Calculated properties

O interstitial in amorphous InGaZnO4, charge -2, as an oxide ion, with O bonded to Ga at 1.88 Å, In at 2.16 Å, In at 2.17 Å
functional: DFT (r2SCAN)
remark: a learned potential made the glass
wavenumber of the highest harmonic normal mode of the defect in a frozen host: 546 cm⁻¹
q_Bader of that O: -1.29 e